Calculated properties

r2SCAN run on vacancy-compensated Y-doped Pca2₁ Hf0.5Zr0.5O2, Y on 12.5% of cation sites and vacancies on 3.12% of O sites, zero stress, single Hf14Zr14Y4O62 SQS, single domain, axis 1 ∥ long axis, axis 3 ∥ P (fluorite reference) (remark: not checked against measurements) finished: elastic constant C44 = 74 GPa, elastic constant C55 = 58 GPa, elastic constant C66 = 97 GPa